Within PBEsol, a 2D sheet of ZrSSe is found to have a mean nearest-neighbour distance of 2.587 Å, an out-of-plane distance between the outermost atoms of 3.025 Å, an a of 3.681 Å and an avg. NN distance at the Zr site (6 neighbors) of 2.610 Å.